Calculated properties

crystal	symmetry	system	functional	result
ScInN₂	P3m1	-2% uniaxial strain along [1-100]	PBEsol	lowest Γ-point phonon frequency excluding acoustic modes (imaginary reported as negative) 116.8 cm-1; mean electronic dielectric constant ε∞ 6.909
GeTe	-	sheet, -1% biaxial strain in its plane	SevenNet-0 (machine-learned potential)	lowest Γ-point phonon frequency excluding acoustic modes (imaginary reported as negative) 49.46 cm-1
platinum disulfide	P3̄m1	+1% biaxial strain in the (0001) plane	GFN1-xTB (tight binding)	lowest Γ-point phonon frequency excluding acoustic modes (imaginary reported as negative) -238.6 cm-1
BiCuCl₄	C2/m	-	PET-OMAD-S+D3(BJ) (machine-learned potential)	lowest Γ-point phonon frequency excluding acoustic modes (imaginary reported as negative) -86.26 cm-1
Hf₃Sr₂BaO₉	P3̄m1	-	SevenNet-0 (machine-learned potential)	lowest Γ-point phonon frequency excluding acoustic modes (imaginary reported as negative) -101.3 cm-1
RuSi₂	Fm3̄m	-	LDA	lowest Γ-point phonon frequency excluding acoustic modes (imaginary reported as negative) 265.6 cm-1
AgThCuS3	Cmcm	-	PBEsol	lowest Γ-point phonon frequency excluding acoustic modes (imaginary reported as negative) 32.00 cm-1; mean electronic dielectric constant ε∞ 9.041; long-wavelength index of refraction (isotropic average) 3.007
WZ indium arsenide	-	+0.75% shear strain between [1-100] and [11-20]	PET-MAD-S 1.6 (machine-learned potential)	lowest Γ-point phonon frequency excluding acoustic modes (imaginary reported as negative) 48.57 cm-1
Al₂NiRh	P4/mmm	-	PBE	lowest Γ-point phonon frequency excluding acoustic modes (imaginary reported as negative) 145.0 cm-1
La₂Cs₂Sb₂O	Imm2	-	MACE-MPA-0 (machine-learned potential)	lowest Γ-point phonon frequency excluding acoustic modes (imaginary reported as negative) -158.7 cm-1
Ba₂NF	P3̄m1	-	PBE	lowest Γ-point phonon frequency excluding acoustic modes (imaginary reported as negative) 73.69 cm-1; mean electronic dielectric constant ε∞ 5.706; long-wavelength index of refraction (isotropic average) 2.389
WMoTe₄	-	sheet	Stillinger-Weber (force field)	lowest Γ-point phonon frequency excluding acoustic modes (imaginary reported as negative) 87.83 cm-1